## HfTi3Cr3N7 (I4mm), oxygen at the nitrogen position (site 6 of 7), x_O = 14.3%
HSEsol results
remark: not the ground state
M_tot per cell: 9.024 μ_B
largest local magnetic moment (spin contribution): 3.140 μ_B

## CsYZnTe3 (Cmcm), Hf substituting for Y, 1 in 6
DFT (PBEsol) results
remark: doubtful
M_tot per cell: 0.500 μ_B
largest local magnetic moment (spin contribution): 0.216 μ_B

## YSc2InN4 (Pmmm), neutral Sc vacancy, 32-atom cell
DFT (PBEsol) results
remark: doubtful: the moment doesn't fit the electron count, so bands are partly filled on this k-mesh
M_tot per cell: 1.758 μ_B
largest local magnetic moment (spin contribution): 0.129 μ_B

## Ag2HgSiSe2Te2 (C2), aluminum at the mercury position, 1/4 substitution
optPBE-vdW results
remark: doubtful
M_tot per cell: 0.337 μ_B
largest local magnetic moment (spin contribution): 0.027 μ_B

## SbN2F5 (Immm), carbon at the nitrogen position, 1/8 substitution
rVV10 results
M_tot per cell: 1 μ_B

## CuCd6InO8 (P-42m), neutral oxygen-site vacancy (next to 3 Cd and 1 Cu), periodic cell with 32 atoms
HSEsol results
M_tot per cell: 0.928 μ_B
largest local magnetic moment (spin contribution): 0.733 μ_B

## Bi2O2Se (bismuth oxyselenide) (I4/mmm), chromium at the bismuth position, 1/10 substitution
PBEsol+SOC results
M_tot per cell: 2.971 μ_B
largest local magnetic moment (spin contribution): 2.890 μ_B
largest single-atom μ_orb (magnitude): 0.010 μ_B

## zircon-type scandium orthoarsenate, neutral hydrogen interstitial, periodic cell with 36 atoms
WC results
M_tot per cell: 1 μ_B
largest local magnetic moment (spin contribution): 0.334 μ_B

## BaCdOSe (P63mc), copper at the cadmium position, 1/8 substitution
DFT (PBEsol) results
M_tot per cell: 1 μ_B
largest local magnetic moment (spin contribution): 0.364 μ_B

## KLaIn2Cl6 (R3), neutral Cl vacancy (site 1 of 2), 30-atom cell
DFT (PBEsol) results
M_tot per cell: 1 μ_B
largest local magnetic moment (spin contribution): 0.159 μ_B

## perovskite KUO3, titanium at the uranium position, 1/7 substitution
PBEsol+SOC results
remark: doubtful: the moment doesn't fit the electron count, so bands are partly filled on this k-mesh
M_tot per cell: 3.615 μ_B
largest local magnetic moment (spin contribution): 0.655 μ_B
largest single-atom μ_orb (magnitude): 0.774 μ_B

## Ga3Al3PAs5 (Pmm2), neutral gallium antisite on the arsenic site (next to 4 Al), periodic cell with 24 atoms
DFT (PBEsol) results
remark: doubtful: the moment doesn't fit the electron count, so bands are partly filled on this k-mesh
M_tot per cell: 0.698 μ_B
largest local magnetic moment (spin contribution): 0.108 μ_B

## PbZr3O7 (P21/m), F substituting for O (site 6 of 7), 1 in 28
DFT (PBEsol) results
M_tot per cell: 1 μ_B
largest local magnetic moment (spin contribution): 0.065 μ_B

## GaAl5N4P2 (Cm), silicon at the phosphorus position (site 2 of 2), 1/8 substitution
AM05 results
remark: doubtful
M_tot per cell: 0.333 μ_B
largest local magnetic moment (spin contribution): 0.092 μ_B

## CsKCdSn (Amm2), neutral K vacancy, 32-atom cell
r²SCAN+D3(BJ) results
M_tot per cell: 1 μ_B
largest local magnetic moment (spin contribution): 0.071 μ_B

## wurtz-stannite CZSiS, iodine at the sulfur position (site 1 of 3), x_I = 3.12%
DFT (PBEsol) results
remark: doubtful: the moment doesn't fit the electron count, so bands are partly filled on this k-mesh
M_tot per cell: 0.750 μ_B
largest local magnetic moment (spin contribution): 0.166 μ_B